Simulation summary

PBE run on Pb2HfZrO6 (P4/mmm) (remark: doubtful: it includes the strain energy of another functional's geometry) finished: E_f = -2.51 eV atom⁻¹
r2SCAN run on NbCu (P-6m2) finished: E_f = 0.26 eV atom⁻¹
PBEsol run on HfSi5C6 (#156) finished: E_f = -0.16 eV atom⁻¹
PBE run on CuLaO2 (#156) finished: E_f = -1.98 eV atom⁻¹
PBEsol run on NbLuO4 (#115) finished: E_f = -3.03 eV atom⁻¹
PBEsol run on AgSb (#194) finished: E_f = 0.07 eV atom⁻¹
PET-OMat-S (machine-learned potential) run on SbB2N3 (#12) (remark: doubtful: it relaxed to a cell whose proportions differ from the given one's by over 8%) finished: E_f = -0.41 eV atom⁻¹
SevenNet-0 (machine-learned potential) run on BiPb (#221) finished: E_f = 0.05 eV atom⁻¹
SevenNet-0 (machine-learned potential) run on HfZr3Se8 (P-4m2) finished: E_f = -1.17 eV atom⁻¹
SevenNet-l3i5 (machine-learned potential) run on ZnMgO2 (#26) finished: E_f = -2.04 eV atom⁻¹
PET-OMat-S (machine-learned potential) run on Sn3Si3C2 (#156) finished: E_f = 0.26 eV atom⁻¹
PW91 run on SnTi2PbO6 (#123) (remark: doubtful: it includes the strain energy of another functional's geometry) finished: E_f = -2.25 eV atom⁻¹
PBE run on ZnHgC2O6 (#148) finished: E_f = -1.19 eV atom⁻¹
r2SCAN run on Cd2ZnS3 (Imm2) finished: E_f = -0.87 eV atom⁻¹
LDA run on Nb2S5 (Cmmm) (remark: doubtful: it includes the strain energy of another functional's geometry) finished: E_f = -0.73 eV atom⁻¹
SevenNet-0 (machine-learned potential) run on Ga4Te2SeS, sheet finished: E_f = -0.46 eV atom⁻¹
r2SCAN run on Nb2Hf3Se10 (#139) finished: E_f = -0.82 eV atom⁻¹
PW91 run on Ni3PdSiGe3 (#6) (remark: doubtful: it includes the strain energy of another functional's geometry) finished: E_f = -0.26 eV atom⁻¹
MACE-MPA-0 (machine-learned potential) run on Pd3Zn3As2 (Pmm2) finished: E_f = -0.24 eV atom⁻¹
PET-OMat-S (machine-learned potential) run on MnFePtNi9 (Amm2) finished: E_f = -0.09 eV atom⁻¹
PBE run on Co12Er2P7 (#174) finished: E_f = -0.82 eV atom⁻¹
LDA run on half-Heusler SnNiTi finished: E_f = -0.57 eV atom⁻¹
PET-MAD-S 1.6 (machine-learned potential) run on PbTaS2 (#194) finished: E_f = -1.04 eV atom⁻¹
r2SCAN run on LiBaTeF (#129) (remark: doubtful: it includes the strain energy of another functional's geometry) finished: E_f = -2.54 eV atom⁻¹